Simulation summary

Compound, Space group, Case, Method, Result
Ni2P2Ta, -, "(11-20) film, roughly 15 angstroms thick, using the ordered phase's crystallographic axes", r2SCAN, work function 4.79 eV
CdHg3S5Zn, No. 8, -, r2SCAN, calculated widest gap near the Fermi level 0.340 eV; calculated gap between filled and empty levels 0.340 eV
InPd4Sc2Zn, No. 166, -, r2SCAN, density of states within about 0.2 eV of the Fermi level 0.507 states/eV per atom
RhRuSnZn, No. 216, -, SOGGA, density of states within about 0.2 eV of the Fermi level 0.307 states/eV per atom; mean Fermi velocity 7.391 10⁵ m/s